First-principles data

BiIrSe3 in Pnma, temperature: 600, bands: hse06, carriers: electrons, doping: 19
functional: perturbation theory (r²SCAN)
high-frequency dielectric constant ε∞ used in the AMSET calculation: 18.3

In4Se3S in P6_3mc
functional: perturbation theory (r²SCAN)
high-frequency dielectric constant ε∞ used in the AMSET calculation: 6.9

Ca7Ge2Bi2 in R-3m, temperature: 900, bands: hse06, carriers: holes, doping: 19
functional: perturbation theory (r²SCAN)
high-frequency dielectric constant ε∞ used in the AMSET calculation: 9.1

CsSnSb in P3m1, temperature: 600, bands: hse06, carriers: holes, doping: 19
functional: perturbation theory (r²SCAN)
high-frequency dielectric constant ε∞ used in the AMSET calculation: 11.0

β-indium monoselenide in P6_3/mmc
functional: perturbation theory (r²SCAN)
high-frequency dielectric constant ε∞ used in the AMSET calculation: 7.1

Te8S in C2, temperature: 300, bands: hse06, carriers: holes, doping: 19
functional: perturbation theory (r²SCAN)
high-frequency dielectric constant ε∞ used in the AMSET calculation: 25.8

Ag3Sn4SiP6 in I-42m, temperature: 900, bands: hse06, carriers: electrons, doping: 19
functional: perturbation theory (r²SCAN)
high-frequency dielectric constant ε∞ used in the AMSET calculation: 16.5

ZnTe2 in Pa-3, temperature: 600, bands: hse06, carriers: electrons, doping: 19
functional: perturbation theory (r²SCAN)
high-frequency dielectric constant ε∞ used in the AMSET calculation: 16.0

Te7S2 in C2
functional: perturbation theory (r²SCAN)
high-frequency dielectric constant ε∞ used in the AMSET calculation: 18.5

ZrSnTe3 in R-3
functional: perturbation theory (r²SCAN)
high-frequency dielectric constant ε∞ used in the AMSET calculation: 22.8

Be2GeSiN4 in I-4, temperature: 300, bands: hse06, carriers: holes, doping: 19
functional: perturbation theory (r²SCAN)
high-frequency dielectric constant ε∞ used in the AMSET calculation: 4.6

OsW2Te4 in P-1, temperature: 600, bands: hse06, carriers: electrons, doping: 19
functional: perturbation theory (r²SCAN)
high-frequency dielectric constant ε∞ used in the AMSET calculation: 16.3